Calculated properties

With HSE06 on r²SCAN geometries, we obtain for a Zn atom (neighbours O at 1.98, 2.00, 2.03, 2.10 and 2.40 Å; nearest metal Ga at 2.88 Å; 4.21 Å from the defect) at an O vacancy holding two H (charge +1; as two H on metals; the missing O was bonded to 2 In, 1 Ga and 1 Zn; nearest metals In at 2.1 Å, Zn at 2.2 Å, Ga at 2.3 Å, In at 2.7 Å and Zn at 3.1 Å) in amorphous InGaZnO4 (remark: a learned potential made the glass; the structure isn't a minimum in HSE06; the isotropic part lacks core polarization; this form is never the stable one in HSE06) an isotropic ⁶⁷Zn hyperfine coupling constant of 9.8 MHz, a smallest-magnitude ⁶⁷Zn A-tensor principal component of 8.1 MHz, a ⁶⁷Zn HFC tensor principal value of intermediate magnitude of 8.7 MHz and a largest-magnitude principal value of the ⁶⁷Zn hyperfine tensor of 12.7 MHz.
Calculations on a Zn atom (neighbours O at 1.91, 1.91 and 2.00 Å; nearest metal Zn at 2.80 Å; 4.52 Å from the defect) at an O vacancy (charge +1; the missing O was bonded to 2 Ga and 1 Zn; nearest metals Ga at 1.9 Å, Zn at 1.9 Å, Ga at 2.5 Å, Zn at 3.0 Å and Ga at 3.4 Å) in amorphous Ga-Zn-O with Ga:Zn = 1:1 with r²SCAN (remark: not checked against measurements; a learned potential made the glass; the isotropic part lacks core polarization; this form is never the stable one in HSE06) yield an isotropic ⁶⁷Zn hyperfine coupling constant of 6.6 MHz, a smallest-magnitude ⁶⁷Zn A-tensor principal component of 6.0 MHz, a ⁶⁷Zn HFC tensor principal value of intermediate magnitude of 6.5 MHz and a largest-magnitude principal value of the ⁶⁷Zn hyperfine tensor of 7.3 MHz.
Calculations on a Zn atom (neighbours O at 1.90, 1.93 and 2.00 Å; nearest metal Zn at 2.94 Å; 2.0 Å from the defect) at an O vacancy (charge +1; the missing O was bonded to 1 Ga and 2 Zn; nearest metals Ga at 1.8 Å, Zn at 2.0 Å, Zn at 2.2 Å, In at 2.9 Å and Ga at 3.4 Å) in amorphous multicomponent oxide with In, Ga and Zn cations in a mole ratio of 5:1:3 with HSE06 on r²SCAN geometries (remark: not checked against measurements; a learned potential made the glass; the isotropic part lacks core polarization; this form is never the stable one in HSE06) yield an isotropic ⁶⁷Zn hyperfine coupling constant of 107 MHz, a smallest-magnitude ⁶⁷Zn A-tensor principal component of 100 MHz, a ⁶⁷Zn HFC tensor principal value of intermediate magnitude of 102 MHz and a largest-magnitude principal value of the ⁶⁷Zn hyperfine tensor of 120 MHz.
With HSE06 on r²SCAN geometries, we obtain for a Zn atom (neighbours O at 1.92, 1.97 and 2.00 Å; nearest metal Zn at 2.49 Å; 2.06 Å from the defect) with the most spin in its sphere at an O vacancy (charge +1; the missing O was bonded to 1 In and 3 Zn; nearest metals Zn at 1.6 Å, In at 2.1 Å, Zn at 2.1 Å, Zn at 2.5 Å and Zn at 3.1 Å) in amorphous In-Zn-O with In:Zn = 1:3 (remark: not checked against measurements; a learned potential made the glass; it may ionize in a larger cell; the isotropic part lacks core polarization; this form is never the stable one in HSE06) an isotropic ⁶⁷Zn hyperfine coupling constant of 239 MHz, a smallest-magnitude ⁶⁷Zn A-tensor principal component of 228 MHz, a ⁶⁷Zn HFC tensor principal value of intermediate magnitude of 231 MHz and a largest-magnitude principal value of the ⁶⁷Zn hyperfine tensor of 257 MHz.
With LAK on r²SCAN geometries, we obtain for a Zn atom (neighbours O at 1.87, 1.93 and 2.01 Å; nearest metal Zn at 3.00 Å; 2.25 Å from the defect) at an O vacancy (charge +1; the missing O was bonded to 1 In, 1 Ga and 2 Zn; nearest metals Ga at 2.0 Å, Zn at 2.1 Å, Zn at 2.3 Å, In at 2.6 Å and Ga at 3.3 Å) in amorphous In-Ga-Zn oxide (In:Ga:Zn = 3:1:2) (remark: not checked against measurements; a learned potential made the glass; the isotropic part lacks core polarization; this form is never the stable one in HSE06) an isotropic ⁶⁷Zn hyperfine coupling constant of 17.1 MHz, a smallest-magnitude ⁶⁷Zn A-tensor principal component of 10.9 MHz, a ⁶⁷Zn HFC tensor principal value of intermediate magnitude of 13.4 MHz and a largest-magnitude principal value of the ⁶⁷Zn hyperfine tensor of 27.0 MHz.
With LAK on r²SCAN geometries, we obtain for the metal with the most spin at interstitial H (charge 0; with a neutral H atom or a hole on O) in amorphous multicomponent oxide with In, Ga and Zn cations in a mole ratio of 5:1:6 (remark: a learned potential made the glass; the isotropic part lacks core polarization; such forms are almost never the stable ones; most sites ionize in HSE06) an isotropic ⁶⁷Zn hyperfine coupling (mean over 9 sites where that is Zn) of -39.0 MHz, an isotropic ⁶⁷Zn hyperfine coupling (lowest of 9 sites where that is Zn) of -82.0 MHz, an isotropic ⁶⁷Zn hyperfine coupling (highest of 9 sites where that is Zn) of 5.0 MHz, a scatter (1σ) of the isotropic ⁶⁷Zn hyperfine coupling (over 9 sites where that is Zn) of 25 MHz, an isotropic ⁶⁷Zn hyperfine coupling (mean over the 3 sites where it's bonded to 3 O and 1 H) of -17.0 MHz and an isotropic ⁶⁷Zn hyperfine coupling (mean over the 6 sites where it's bonded to 4 O and 1 H) of -50.0 MHz.
Calculations on a Zn atom (neighbours O at 1.93, 1.96, 2.03 and 2.17 Å; nearest metal Zn at 3.02 Å; 4.6 Å from the defect) at an O vacancy (charge +1; the missing O was bonded to 4 Zn; nearest metals Zn at 1.8 Å, Zn at 2.0 Å, Zn at 2.1 Å, Ga at 2.9 Å and Zn at 3.0 Å) in amorphous Ga-Zn oxide (Ga:Zn = 1:2) with r²SCAN (remark: not checked against measurements; a learned potential made the glass; the isotropic part lacks core polarization; this form is never the stable one in HSE06) yield an isotropic ⁶⁷Zn hyperfine coupling constant of 14.4 MHz, a smallest-magnitude ⁶⁷Zn A-tensor principal component of 13.6 MHz, a ⁶⁷Zn HFC tensor principal value of intermediate magnitude of 14.2 MHz and a largest-magnitude principal value of the ⁶⁷Zn hyperfine tensor of 15.4 MHz.
With HSE06 on r²SCAN geometries, we obtain for a Zn atom (neighbours O at 1.96, 1.98, 1.99 and 2.07 Å; nearest metal In at 2.98 Å; 2.23 Å from the defect) at an O vacancy (charge +1; the missing O was bonded to 1 Ga and 3 Zn; nearest metals Ga at 1.8 Å, Zn at 2.1 Å, Zn at 2.2 Å, Zn at 2.2 Å and In at 2.9 Å) in amorphous multicomponent oxide with In, Ga and Zn cations in a mole ratio of 1:1:2 (remark: not checked against measurements; a learned potential made the glass; it may ionize in a larger cell; the isotropic part lacks core polarization; this form is never the stable one in HSE06) an isotropic ⁶⁷Zn hyperfine coupling constant of 21.8 MHz, a smallest-magnitude ⁶⁷Zn A-tensor principal component of 19.1 MHz, a ⁶⁷Zn HFC tensor principal value of intermediate magnitude of 20.7 MHz and a largest-magnitude principal value of the ⁶⁷Zn hyperfine tensor of 25.6 MHz.
Calculations on a Zn atom (neighbours O at 1.97, 2.03, 2.09 and 2.10 Å; H at 1.70 Å; nearest metal Zn at 2.95 Å; 1.7 Å from the defect) at interstitial H (charge 0; as H on metal; nearest metals Zn at 1.7 Å, In at 2.3 Å, Zn at 2.5 Å, Ga at 2.6 Å and Ga at 3.2 Å) in amorphous multicomponent oxide with In, Ga and Zn cations in a mole ratio of 1:3:6 with LAK on r²SCAN geometries (remark: a learned potential made the glass; the structure isn't a minimum in HSE06; the isotropic part lacks core polarization; this form is never the stable one in HSE06) yield an isotropic ⁶⁷Zn hyperfine coupling constant of -56.6 MHz, a smallest-magnitude ⁶⁷Zn A-tensor principal component of -40.6 MHz, a ⁶⁷Zn HFC tensor principal value of intermediate magnitude of -56.0 MHz and a largest-magnitude principal value of the ⁶⁷Zn hyperfine tensor of -73.2 MHz.
Calculations on a Zn atom (neighbours O at 1.89, 1.92 and 2.07 Å; H at 1.71 Å; nearest metal Zn at 2.69 Å; 1.71 Å from the defect) at interstitial H (charge 0; as H on metal; nearest metals Zn at 1.7 Å, Zn at 1.8 Å, Zn at 2.1 Å, Zn at 3.0 Å and Zn at 3.1 Å) in amorphous In-Zn-O with In:Zn = 1:5 with r²SCAN (remark: a learned potential made the glass; the structure isn't a minimum in HSE06; the isotropic part lacks core polarization; this form is never the stable one in HSE06) yield an isotropic ⁶⁷Zn hyperfine coupling constant of 2.5 MHz, a smallest-magnitude ⁶⁷Zn A-tensor principal component of -1.1 MHz, a ⁶⁷Zn HFC tensor principal value of intermediate magnitude of -7.4 MHz and a largest-magnitude principal value of the ⁶⁷Zn hyperfine tensor of 16.2 MHz.
With r²SCAN, we obtain for a Zn atom (neighbours O at 1.92, 1.97, 2.05 and 2.08 Å; nearest metal Zn at 2.87 Å; 4.37 Å from the defect) at an O vacancy (charge +1; the missing O was bonded to 4 Zn; nearest metals Zn at 2.0 Å, Zn at 2.0 Å, Zn at 2.1 Å, Zn at 2.2 Å and Zn at 2.8 Å) in amorphous Ga-Zn-O with Ga:Zn = 1:5 (remark: not checked against measurements; a learned potential made the glass; it may ionize in a larger cell; the isotropic part lacks core polarization; this form is never the stable one in HSE06) an isotropic ⁶⁷Zn hyperfine coupling constant of 26.3 MHz, a smallest-magnitude ⁶⁷Zn A-tensor principal component of 25.9 MHz, a ⁶⁷Zn HFC tensor principal value of intermediate magnitude of 26.0 MHz and a largest-magnitude principal value of the ⁶⁷Zn hyperfine tensor of 27.0 MHz.
Calculations on a Zn atom (neighbours O at 1.90, 1.93, 1.96 and 2.07 Å; nearest metal Zn at 3.05 Å; 3.33 Å from the defect) at interstitial H (charge 0; as H on metal; nearest metals Zn at 1.8 Å, Zn at 1.8 Å, Ga at 3.1 Å, In at 3.1 Å and Zn at 3.2 Å) in amorphous multicomponent oxide with In, Ga and Zn cations in a mole ratio of 1:1:4 with LAK on r²SCAN geometries (remark: a learned potential made the glass; the structure isn't a minimum in HSE06; the isotropic part lacks core polarization; this form is never the stable one in HSE06) yield an isotropic ⁶⁷Zn hyperfine coupling constant of -6.0 MHz, a smallest-magnitude ⁶⁷Zn A-tensor principal component of -5.2 MHz, a ⁶⁷Zn HFC tensor principal value of intermediate magnitude of -6.1 MHz and a largest-magnitude principal value of the ⁶⁷Zn hyperfine tensor of -6.6 MHz.
Calculations on a Zn atom (neighbours O at 1.93, 1.93 and 1.93 Å; nearest metal In at 2.95 Å; 1.82 Å from the defect) at an O vacancy (charge +1; the missing O was bonded to 3 In and 1 Zn; nearest metals Zn at 1.8 Å, In at 2.1 Å, In at 2.1 Å, In at 2.9 Å and In at 3.1 Å) in amorphous In-Zn-O with In:Zn = 1:1 with r²SCAN (remark: not checked against measurements; a learned potential made the glass; it may ionize in a larger cell; the isotropic part lacks core polarization; this form is never the stable one in HSE06) yield an isotropic ⁶⁷Zn hyperfine coupling constant of 134 MHz, a smallest-magnitude ⁶⁷Zn A-tensor principal component of 124 MHz, a ⁶⁷Zn HFC tensor principal value of intermediate magnitude of 128 MHz and a largest-magnitude principal value of the ⁶⁷Zn hyperfine tensor of 151 MHz.
With r²SCAN, we obtain for a Zn atom (neighbours O at 1.91, 1.98, 1.99 and 2.00 Å; nearest metal In at 2.99 Å; 2.2 Å from the defect) at an O vacancy (charge +1; the missing O was bonded to 2 Ga and 1 Zn; nearest metals Ga at 1.8 Å, Ga at 1.9 Å, Zn at 2.2 Å, Zn at 3.6 Å and Zn at 3.7 Å) in amorphous multicomponent oxide with In, Ga and Zn cations in a mole ratio of 1:4:1 (remark: not checked against measurements; a learned potential made the glass; the isotropic part lacks core polarization; this form is never the stable one in HSE06) an isotropic ⁶⁷Zn hyperfine coupling constant of -6.5 MHz, a smallest-magnitude ⁶⁷Zn A-tensor principal component of -5.3 MHz, a ⁶⁷Zn HFC tensor principal value of intermediate magnitude of -5.6 MHz and a largest-magnitude principal value of the ⁶⁷Zn hyperfine tensor of -8.6 MHz.
Calculations on a Zn atom (neighbours O at 1.87, 1.88 and 1.96 Å; nearest metal Ga at 2.96 Å; 2.08 Å from the defect) at an O vacancy (charge +1; the missing O was bonded to 2 In and 2 Zn; nearest metals In at 1.9 Å, Zn at 2.1 Å, In at 2.4 Å, Zn at 2.5 Å and Zn at 3.5 Å) in amorphous In-Ga-Zn oxide (In:Ga:Zn = 2:1:3) with LAK on r²SCAN geometries (remark: not checked against measurements; a learned potential made the glass; the isotropic part lacks core polarization; this form is never the stable one in HSE06) yield an isotropic ⁶⁷Zn hyperfine coupling constant of 18.6 MHz, a smallest-magnitude ⁶⁷Zn A-tensor principal component of 10.4 MHz, a ⁶⁷Zn HFC tensor principal value of intermediate magnitude of 16.4 MHz and a largest-magnitude principal value of the ⁶⁷Zn hyperfine tensor of 29.1 MHz.